First-principles data

At the r²SCAN, for its lowest face level, tetragonal Ta<sub>2</sub>Si (I4/mcm, No. 140) shows a surface energy of 2.66 J/m^2 and an electron work function of 4.08 eV. According to r²SCAN, for its lowest face, trigonal Sc<sub>2</sub>CoCuSn<sub>2</sub> (P3m1, No. 156) has a surface energy of 1.20 J/m^2 and an electron work function of 3.97 eV.